Simulation summary

cubic Pa2F9 (space group I-43m) by r2SCAN -> nearest neighbours (Pa–F) 2.19 Å
rhombohedral Pd3RhTe6 (space group R3) by r2SCAN -> nearest neighbours (Rh–Te) 2.65 Å, nearest neighbours (Pd–Te) 2.71 Å
monoclinic Y3Au7Al4 (space group C2/m) by r2SCAN -> nearest neighbours (Au–Al) 2.51 Å, nearest neighbours (Y–Au) 3.07 Å
triclinic C28H46Ni (space group P-1) by r2SCAN+rVV10 -> nearest neighbours (C–H) 1.08 Å, nearest neighbours (C–C) 1.43 Å, nearest neighbours (Ni–C) 2.16 Å